DFT results

At the a collision-limit estimate on CCSD(T)//PBE0-D3(BJ) level, the gas-phase reaction Ta(SiH3)F4 → TaF4 + SiH3 (remark: not checked against measurements) shows a log10 of an upper bound on the high-pressure rate constant in s⁻¹ (200 °C) of -6.5, a log10 of an upper bound on the high-pressure rate constant in s⁻¹ (300 °C) of -2.2 and a log10 of an upper bound on the high-pressure rate constant in s⁻¹ (400 °C) of 0.9.

At the a collision-limit estimate on r2SCAN-D4//PBE0-D3(BJ) level, the gas-phase reaction Ni(allyl)2 → Ni(allyl) + allyl (remark: not checked against measurements) shows a log10 of an upper bound on the high-pressure rate constant in s⁻¹ (200 °C) of -18.6, a log10 of an upper bound on the high-pressure rate constant in s⁻¹ (300 °C) of -11.8 and a log10 of an upper bound on the high-pressure rate constant in s⁻¹ (400 °C) of -7.1.

According to a collision-limit estimate on r2SCAN-D4//PBE0-D3(BJ), the gas-phase reaction GeF3 → GeF2 + F (remark: not checked against measurements) has a log10 of an upper bound on the high-pressure rate constant in s⁻¹ (200 °C) of -16.4, a log10 of an upper bound on the high-pressure rate constant in s⁻¹ (300 °C) of -10.6 and a log10 of an upper bound on the high-pressure rate constant in s⁻¹ (400 °C) of -6.6.

According to a collision-limit estimate on PBE0-D3(BJ), the gas-phase reaction TaMeF4 → TaF4 + Me (remark: not checked against measurements) has a log10 of an upper bound on the high-pressure rate constant in s⁻¹ (200 °C) of -13.3, a log10 of an upper bound on the high-pressure rate constant in s⁻¹ (300 °C) of -7.8 and a log10 of an upper bound on the high-pressure rate constant in s⁻¹ (400 °C) of -4.0.

According to a collision-limit estimate on ωB97M-V//PBE0-D3(BJ), the gas-phase reaction [MoI4]2 → 2 MoI4 (remark: not checked against measurements; a ground state's spin is unsure; at the collision or kT/h limit) has a log10 of an upper bound on the high-pressure rate constant in s⁻¹ (300 °C) of 13.1.

At the a collision-limit estimate on CCSD(T)//PBE0-D3(BJ) level, the gas-phase reaction Si(NMe2)3(OH) → Si(NMe2)2(OH) + NMe2 (remark: not checked against measurements) shows a log10 of an upper bound on the high-pressure rate constant in s⁻¹ (200 °C) of -25.9, a log10 of an upper bound on the high-pressure rate constant in s⁻¹ (300 °C) of -17.8 and a log10 of an upper bound on the high-pressure rate constant in s⁻¹ (400 °C) of -12.2.

According to a collision-limit estimate on ωB97M(2)//PBE0-D3(BJ), the gas-phase reaction GeCl3(hmds) → GeCl3 + hmds (hmds: bis(trimethylsilyl)amido) (remark: not checked against measurements) has a log10 of an upper bound on the high-pressure rate constant in s⁻¹ (200 °C) of -20.8, a log10 of an upper bound on the high-pressure rate constant in s⁻¹ (300 °C) of -13.5 and a log10 of an upper bound on the high-pressure rate constant in s⁻¹ (400 °C) of -8.3.

According to a collision-limit estimate on r2SCAN-D4//PBE0-D3(BJ), the gas-phase reaction Hf(MeCp)Cl3 → Hf(MeCp)Cl2 + Cl (remark: not checked against measurements) has a log10 of an upper bound on the high-pressure rate constant in s⁻¹ (200 °C) of -36.6, a log10 of an upper bound on the high-pressure rate constant in s⁻¹ (300 °C) of -27.2 and a log10 of an upper bound on the high-pressure rate constant in s⁻¹ (400 °C) of -20.7.

At the a collision-limit estimate on PBE0-D3(BJ) level, the gas-phase reaction MoO(OH)4 → MoO(OH)3 + OH (remark: not checked against measurements) shows a log10 of an upper bound on the high-pressure rate constant in s⁻¹ (200 °C) of -13.3, a log10 of an upper bound on the high-pressure rate constant in s⁻¹ (300 °C) of -7.7 and a log10 of an upper bound on the high-pressure rate constant in s⁻¹ (400 °C) of -3.8.

At the a collision-limit estimate on ωB97M(2)//PBE0-D3(BJ) level, the gas-phase reaction ZrF4(NMe3) → ZrF4 + NMe3 (remark: not checked against measurements) shows a log10 of an upper bound on the high-pressure rate constant in s⁻¹ (200 °C) of 5.8, a log10 of an upper bound on the high-pressure rate constant in s⁻¹ (300 °C) of 8.0 and a log10 of an upper bound on the high-pressure rate constant in s⁻¹ (400 °C) of 9.5.

At the a collision-limit estimate on r2SCAN-D4//PBE0-D3(BJ) level, the gas-phase reaction VI3 → VI2 + I (remark: not checked against measurements) shows a log10 of an upper bound on the high-pressure rate constant in s⁻¹ (200 °C) of -9.0, a log10 of an upper bound on the high-pressure rate constant in s⁻¹ (300 °C) of -4.7 and a log10 of an upper bound on the high-pressure rate constant in s⁻¹ (400 °C) of -1.6.

According to a collision-limit estimate on ωB97M-V//PBE0-D3(BJ), the gas-phase reaction Co(CO)2(NO)(NCMe) → Co(CO)2(NO) + MeCN (NCMe: acetonitrile) (remark: not checked against measurements; spin-contaminated) has a log10 of an upper bound on the high-pressure rate constant in s⁻¹ (200 °C) of 8.5, a log10 of an upper bound on the high-pressure rate constant in s⁻¹ (300 °C) of 10.2 and a log10 of an upper bound on the high-pressure rate constant in s⁻¹ (400 °C) of 11.3.